Calculated properties

Al₃ZrHf₁₂ [P4/mmm], neutral aluminum antisite on the hafnium site (Al(Hf)) (site 2 of 5), 32 atoms per supercell, pure elements as reference
functional: r2SCAN+D3(BJ)-ATM+SOC
remark: doubtful: it includes the strain energy of another functional's geometry
energy of formation: -0.40 eV

GeC [P2/m], neutral O interstitial, 32-atom cell, Ge-rich
functional: vdW-DF-cx
remark: doubtful: it includes the strain energy of another functional's geometry
energy of formation: -1.75 eV

ScRhNi2B [P4/mmm], neutral B vacancy, 30-atom cell, from the pure elements
functional: DFT-HSE06
remark: doubtful: it includes the strain energy of another functional's geometry
energy of formation: -0.53 eV

Pd₄SrSi [Pmma], neutral strontium self-interstitial (Srᵢ), 24 atoms per supercell, pure elements as reference
functional: PET-MAD-S 1.6 (machine-learned potential)
energy of formation: 1.37 eV

Sc₃PTe [P1̄], neutral interstitial oxygen (Oᵢ), 30 atoms per supercell, pure elements as reference
functional: MACE-MPA-0 (machine-learned potential)
energy of formation: -5.32 eV

Ga₆V₆Hf [Immm], neutral gallium monovacancy (v(Ga)) (7-fold site), 26 atoms per supercell, pure elements as reference
functional: MACE-MPA-0 (machine-learned potential)
energy of formation: 2.58 eV

Ni₃Pd₂Ru₃Ge₈ [Pm], neutral ruthenium self-interstitial (Ruᵢ), 32 atoms per supercell, pure elements as reference
functional: DFT (LDA)
remark: doubtful: it includes the strain energy of another functional's geometry
energy of formation: 2.23 eV

ScZrTaO6 [P42nm], neutral Sc-on-Zr antisite, 36-atom cell, from the pure elements
functional: DFT-HSE06
remark: doubtful: it includes the strain energy of another functional's geometry
energy of formation: 3.18 eV

Cd₃PbSeTe₃ [Pmm2], neutral selenium antisite on the tellurium site (Se(Te)) (next to 3 Cd and 1 Pb), 32 atoms per supercell, pure elements as reference
functional: DFT-HSE06
energy of formation: -0.31 eV

Al₆NiCo₃Ru₂ [Pmmm], neutral nickel antisite on the ruthenium site (Ni(Ru)), 24 atoms per supercell, pure elements as reference
functional: optB88-vdW
remark: doubtful: it includes the strain energy of another functional's geometry
energy of formation: -0.02 eV

Ga₂Sc₆O [Fm3̄m], neutral gallium antisite on the scandium site (Ga(Sc)), 36 atoms per supercell, pure elements as reference
functional: DFT-PBEsol
energy of formation: 0.48 eV

HfPd14Ag [P4/mmm], neutral Pd vacancy (site 3 of 5), 32-atom cell, from the pure elements
functional: MACE-MPA-0 (machine-learned potential)
energy of formation: 1.29 eV

NbRh7 [Fm-3m], neutral Nb-on-Rh antisite (next to 12 Rh), 32-atom cell, Nb-rich
functional: DFT-PBEsol
energy of formation: -2.18 eV

SnSi5 [Cmc21], neutral Si vacancy (site 3 of 5), 36-atom cell, Sn-rich
functional: DFT-PBEsol
remark: doubtful: a label or description may not fit the structure that was computed
energy of formation: 2.85 eV

SrSn2Se3 [P-3m1], neutral Sn vacancy, 24-atom cell, from the pure elements
functional: DFT-HSE06
remark: doubtful: it includes the strain energy of another functional's geometry
energy of formation: 1.19 eV

MgHfPt2Bi2 [Fdd2], neutral Mg-on-Pt antisite, 24-atom cell, from the pure elements
functional: DFT-PBEsol
energy of formation: 3.40 eV